DFT results

compound  space group  method  result
Hf4N3S  P63/mmc  DFT (r2SCAN)  n(Hf 5d) per atom summed over filled states 2.6; barycentre of the filled part of the Hf 5d band referenced to the Fermi energy -4.50 eV; n(N 2p) per atom summed over filled states 4.1; barycentre of the filled part of the N 2p band referenced to the Fermi energy -6.13 eV; n(S 3p) per atom summed over filled states 4.5; barycentre of the filled part of the S 3p band referenced to the Fermi energy -6.15 eV
C28H22Cl2CuN6O2S2  P-1  r2SCAN+rVV10  n(Cu 3d) per atom summed over filled states 9.3; VBM-referenced center of mass of the occupied Cu 3d partial DOS -2.35 eV; n(C 2p) per atom summed over filled states 2.7; VBM-referenced center of mass of the occupied C 2p partial DOS -5.32 eV; n(O 2p) per atom summed over filled states 4.6; VBM-referenced center of mass of the occupied O 2p partial DOS -4.35 eV
SrCrC  P4/nmm  r2SCAN+rVV10  n(Cr 3d) per atom summed over filled states 5.1; barycentre of the filled part of the Cr 3d band referenced to the Fermi energy -2.59 eV; n(C 2p) per atom summed over filled states 3.5; barycentre of the filled part of the C 2p band referenced to the Fermi energy -3.79 eV
Fe2Pd5Zn  Pbam  DFT (r2SCAN)  n(Fe 3d) per atom summed over filled states 6.4; barycentre of the filled part of the Fe 3d band referenced to the Fermi energy -3.90 eV; n(Pd 4d) per atom summed over filled states 9.4; barycentre of the filled part of the Pd 4d band referenced to the Fermi energy -3.15 eV; n(Zn 3d) per atom summed over filled states 10; barycentre of the filled part of the Zn 3d band referenced to the Fermi energy -7.26 eV